Computed values

PbZrBaO5 [C2/c] by vdW-DF-C09 => calculated lowest direct bandgap 1.321 eV
HfAg2SeO6 [Fm-3m] by DFT (PBEsol) => calculated lowest direct bandgap 1.345 eV
La4NiO8 [Cmmm] by evGW0@r2SCAN => calculated lowest direct bandgap 2.771 eV
C4H6I2N2Zn [Cmcm], at 2 GPa by HSE06+D3 => calculated lowest direct bandgap 4.907 eV